Calculated properties

According to r²SCAN, the La-Ga-Sn compound La₄GaSn₃ (Pmm2, No. 25) has a largest spin moment within a sphere of 0.18 μB.
According to r²SCAN+rVV10, K₂BrCl₈ (P1̄, No. 2) has a largest spin moment within a sphere of 0.17 μB.
At the r²SCAN level, Sr₈GaGe₂ (strontium gallium germanide) (C2/m, No. 12) shows a largest spin moment within a sphere of 0.17 μB.
According to r²SCAN, Co₃In₂Ge₂ (cobalt indium germanide) (C2/m, No. 12) has a largest spin moment within a sphere of 0.99 μB.
At the r²SCAN+rVV10 level, BaYNiSe₃ (barium yttrium nickel selenide) (Cmcm, No. 63) shows a largest spin moment within a sphere of 0.88 μB.
According to r²SCAN+U, LaMo₃(BO₃)₄ (R32, No. 155) has a largest spin moment within a sphere of 1.76 μB.
According to r²SCAN+U, Rb₂NiO₂ (rubidium nickel oxide) (I4/mmm, No. 139) has a largest spin moment within a sphere of 1.35 μB.
According to r²SCAN, Nb6Co16Si7 (Fm-3m) has a largest spin moment within a sphere of 1.23 μB and a best other order less best altermagnet of -49 meV per magnetic atom.
At the r²SCAN level, LaMnFeGe2 (I-4m2) shows a largest spin moment within a sphere of 3.55 μB.
At the r²SCAN+rVV10 level, KRuCl₆ (potassium ruthenium chloride) (R3̄, No. 148) shows a largest spin moment within a sphere of 1.73 μB.
According to r²SCAN+U, KUTiO₅ (potassium uranium titanium oxide) (C2/c, No. 15) has a largest spin moment within a sphere of 0.90 μB, a mean spin splitting in the top 1 eV of filled states of 0.003 eV and a mean spin splitting in the bottom 1 eV of empty states of 0.026 eV.
At the r²SCAN level, the Mg-Mn-Al compound Mg₁₆MnAl₁₂ (Cm, No. 8) shows a largest spin moment within a sphere of 3.87 μB.
At the r²SCAN level, ZrVSi (zirconium vanadium silicide) (P4/nmm, No. 129) shows a largest spin moment within a sphere of 0.32 μB.
According to r²SCAN, the Pd-Mn-Ga compound Pd₂MnGa (I4/mmm, No. 139) has a largest spin moment within a sphere of 4.11 μB.
According to r²SCAN+U, La₂NiPdO₆ (lanthanum nickel palladium oxide) (P2₁/c, No. 14) has a largest spin moment within a sphere of 1.62 μB and a best other order less best altermagnet of -18 meV per magnetic atom.
At the r²SCAN level, FeRhAs₄ (iron rhodium arsenide) (P2/m, No. 10) shows a largest spin moment within a sphere of 1.04 μB.
According to r²SCAN+rVV10, CsBaUSe₄ (cesium barium uranium selenide) (Cmcm, No. 63) has a largest spin moment within a sphere of 1.29 μB.
At the r²SCAN+U level, Co₃OF₅ (Pmn2₁, No. 31) shows a largest spin moment within a sphere of 2.82 μB, a mean spin splitting in the top 1 eV of filled states of 0.029 eV, a mean spin splitting in the bottom 1 eV of empty states of 0.025 eV and a best other order less best altermagnet of 3.8 meV per magnetic atom.
According to r²SCAN+U+rVV10, CuFe₂Cl₈ (copper iron chloride) (C2/m, No. 12) has a largest spin moment within a sphere of 3.84 μB.
At the r²SCAN level, the Ti-Fe-Ga compound TiFeGa (P6̄2m, No. 189) shows a largest spin moment within a sphere of 2.46 μB.
At the r²SCAN level, Zr₄CoC₂ (zirconium cobalt carbide) (Cmcm, No. 63) shows a largest spin moment within a sphere of 0.82 μB.
At the r²SCAN level, Sr₃EuIrO₆ (strontium europium iridium oxide) (R3̄c, No. 167) shows a largest spin moment within a sphere of 6.13 μB.
At the r²SCAN level, the Zr-Rh-Cu compound Zr₅RhCu₄ (P4/mmm, No. 123) shows a largest spin moment within a sphere of 0.39 μB.
At the r²SCAN level, MnPt4 (I4/m) shows a largest spin moment within a sphere of 4.07 μB.